[vdW-DF2] XeF2 adsorbed on bare Pd(111), coverage 0.95 per nm², intact (remark: at best metastable, as a reacted form is lower in r2SCAN+rVV10): shortest bond from adsorbate F to surface Pd = 2.12 Å